First-principles data

[r2SCAN ΔSCF] InGaZnO4 in a low-density amorphous state at 5.53 g/cm³, Ga atom (neighbours O at 1.84, 1.87, 1.88 and 1.92 Å; nearest metal Ga at 2.82 Å; 2.29 Å from the defect) at an O vacancy (charge +2; the missing O was bonded to 1 Ga and 3 Zn; nearest metals Ga at 2.3 Å, Zn at 2.6 Å, Zn at 3.1 Å, Zn at 3.5 Å and Ga at 3.6 Å) (remark: not checked against measurements; a learned potential made the glass; without the cell's charged background, about 0.2 eV higher per unit of positive charge): ΔBE(Ga 2p) relative to the Ga mean in the defect-free film = 0.71 eV